Calculated properties

r²SCAN gives HgF$_{2}$ (mercury fluoride) [Fm$\bar{3}$m, #225] a Poisson's ratio (Voigt–Reuss–Hill average) of 0.412, a polycrystalline longitudinal sound velocity of 3.805 km/s, a transverse sound velocity v$_{t}$ of the polycrystalline aggregate of 1.474 km/s and a θ$_{D}$^el of 204.7 K.
PBEsol predicts that Cs$_{2}$SrCaBr$_{6}$ (cesium strontium calcium bromide) [Fm$\bar{3}$m, #225] has a Poisson's ratio (Voigt–Reuss–Hill average) of 0.301, a polycrystalline longitudinal sound velocity of 2.963 km/s, a transverse sound velocity v$_{t}$ of the polycrystalline aggregate of 1.582 km/s and a θ$_{D}$^el of 156.0 K.
LDA predicts that CsCl-type CsI (at p = 1 GPa) has a Poisson's ratio (Voigt–Reuss–Hill average) of 0.266, a polycrystalline longitudinal sound velocity of 2.692 km/s, a transverse sound velocity v$_{t}$ of the polycrystalline aggregate of 1.521 km/s and a θ$_{D}$^el of 146.4 K. When CsI (CsCl structure, Pm-3m) at ambient pressure is measured, the longitudinal speed of sound is 2.212 km/s (polycrystal, derived from elastic constants and density, VRH average) and the Debye temperature is 128 K (0 K, calorimetric, low-temperature limit, low-temperature specific heat). When CsI (CsCl type, Pm-3m) at ambient pressure is measured, the Poisson's ratio is 0.255 (286 K, Hill average of single-crystal elastic constants, ultrasonic pulse) and the transverse speed of sound is 1.276 km/s (286 K, Hill average of single-crystal elastic constants, ultrasonic pulse).
PBEsol predicts that the La-Rh-Ga compound LaRhGa [Amm2, #38] has a Poisson's ratio (Voigt–Reuss–Hill average) of 0.356, a polycrystalline longitudinal sound velocity of 4.008 km/s, a transverse sound velocity v$_{t}$ of the polycrystalline aggregate of 1.897 km/s and a θ$_{D}$^el of 227.4 K.
HSE06 gives Ba$_{2}$NbSnO$_{6}$ (barium niobium tin oxide) [Fm$\bar{3}$m, #225] a Poisson's ratio (Voigt–Reuss–Hill average) of 0.288, a polycrystalline longitudinal sound velocity of 6.003 km/s, a transverse sound velocity v$_{t}$ of the polycrystalline aggregate of 3.277 km/s and a θ$_{D}$^el of 442.9 K.
PET-MAD-S 1.6 (machine-learned potential) gives La6SnSiC2 [Fm-3m] a Poisson's ratio (Voigt–Reuss–Hill average) of 0.240, a polycrystalline longitudinal sound velocity of 4.519 km/s, a transverse sound velocity v$_{t}$ of the polycrystalline aggregate of 2.643 km/s and a θ$_{D}$^el of 290.2 K.
PBEsol gives Sr$_{4}$MnPdO$_{6}$ (strontium manganese palladium oxide) [C2/m, #12] a Poisson's ratio (Voigt–Reuss–Hill average) of 0.258, a polycrystalline longitudinal sound velocity of 5.717 km/s, a transverse sound velocity v$_{t}$ of the polycrystalline aggregate of 3.266 km/s and a θ$_{D}$^el of 443.1 K.
PBEsol predicts that the Nb-Ir-Rh-Pt compound NbIrRhPt [Pmmm, #47] has a Poisson's ratio (Voigt–Reuss–Hill average) of 0.268, a polycrystalline longitudinal sound velocity of 5.667 km/s, a transverse sound velocity v$_{t}$ of the polycrystalline aggregate of 3.191 km/s and a θ$_{D}$^el of 431.3 K.
HSE06 gives CsTaF$_{6}$ (cesium tantalum fluoride) [Fm$\bar{3}$m, #225] a Poisson's ratio (Voigt–Reuss–Hill average) of 0.350.
PBEsol predicts that Cd$_{2}$PbO$_{4}$ (cadmium lead oxide) [C2/m, #12] (remark: doubtful: two programs disagree under PBEsol) has a Poisson's ratio (Voigt–Reuss–Hill average) of 0.364, a transverse sound velocity v$_{t}$ of the polycrystalline aggregate of 1.618 km/s and a θ$_{D}$^el of 223.6 K.
BEEF-vdW predicts that KRbSe (potassium rubidium selenide) [F$\bar{4}$3m, #216] has a Poisson's ratio (Voigt–Reuss–Hill average) of 0.288, a polycrystalline longitudinal sound velocity of 2.997 km/s, a transverse sound velocity v$_{t}$ of the polycrystalline aggregate of 1.635 km/s and a θ$_{D}$^el of 154.9 K.
PBEsol gives MoNiSi2 [Cm] a Poisson's ratio (Voigt–Reuss–Hill average) of 0.341, a polycrystalline longitudinal sound velocity of 6.623 km/s, a transverse sound velocity v$_{t}$ of the polycrystalline aggregate of 3.253 km/s and a θ$_{D}$^el of 466.7 K.
rVV10 gives Sn6SiS8 [F-43m] a Poisson's ratio (Voigt–Reuss–Hill average) of 0.243, a polycrystalline longitudinal sound velocity of 2.678 km/s, a transverse sound velocity v$_{t}$ of the polycrystalline aggregate of 1.560 km/s and a θ$_{D}$^el of 163.3 K.
HSE06 gives the Cr-Rh compound Cr$_{2}$Rh [Fd$\bar{3}$m, #227] a Poisson's ratio (Voigt–Reuss–Hill average) of 0.287, a polycrystalline longitudinal sound velocity of 7.032 km/s, a transverse sound velocity v$_{t}$ of the polycrystalline aggregate of 3.845 km/s and a θ$_{D}$^el of 558.8 K.
PBEsol predicts that Sc3Zr [Pmm2] has a Poisson's ratio (Voigt–Reuss–Hill average) of 0.269, a polycrystalline longitudinal sound velocity of 5.358 km/s, a transverse sound velocity v$_{t}$ of the polycrystalline aggregate of 3.010 km/s and a θ$_{D}$^el of 350.1 K.
PET-OMAD-S (machine-learned potential) predicts that A15 Mo$_{3}$Ga has a Poisson's ratio (Voigt–Reuss–Hill average) of 0.275, a polycrystalline longitudinal sound velocity of 6.267 km/s, a transverse sound velocity v$_{t}$ of the polycrystalline aggregate of 3.492 km/s and a θ$_{D}$^el of 471.5 K.